crystal  system  method  remark  result
amorphous In-Ga oxide (In:Ga = 2:1)  O atom (bonded to 4 In; 3.31 Å from the defect) at an O vacancy (charge +2; the missing O was bonded to 2 In and 1 Ga; nearest metals Ga at 1.8 Å, In at 2.5 Å, In at 2.6 Å, In at 2.9 Å and In at 3.4 Å)  LAK on r²SCAN geometries  such values missed their lab check; a learned potential made the glass; includes a lasting rearrangement of the glass  oxygen-17 quadrupolar coupling C_Q 1.67 MHz
a 5-atom Ni cluster on bare MgO(100)  unreacted with the surface  r²SCAN+rVV10  this method missed its lab check; the flat form isn't level  energy of the heaped or upright form less the flat-lying form -0.89 eV
OH-terminated amorphous SiO₂ (4.1 OH nm⁻²)  reaction C7H18NO2Si* + H* → C3H9N + C4H10O2Si* at a full inhibitor layer of (3-aminopropyl)triethoxysilane (bound by APTES + H* → SiC7H18NO2* + C2H6O; 1.4 per nm²), 1.45 nm² cell  rev-vdW-DF2//r²SCAN+rVV10  r2SCAN+rVV10 missed its lab check on layers' densities and losses; a higher saddle may lie on the way; one patch of a glass that a learned potential made; the saddle covers only part of the step; the slab has a lower form  energy barrier to reaction 2.51 eV
a-InGaZnO₄ (cooling rate 270 K/ps)  O atom (bonded to 1 In and 2 Ga; 2.62 Å from the defect) at interstitial H (charge +1; as a hydroxyl; nearest metals Zn at 2.5 Å, In at 2.8 Å, In at 2.8 Å, Ga at 3.0 Å and In at 3.1 Å)  r2SCAN  not checked against measurements; a learned potential made the glass; without the cell's charged background, about 0.2 eV higher per unit of positive charge; with the core hole its sign may differ  initial-state chemical shift of the O 1s binding energy from its mean in the defect-free film 0.28 eV; ΔE_B(O 1s, initial state) with respect to the same site in the defect-free cell 0.31 eV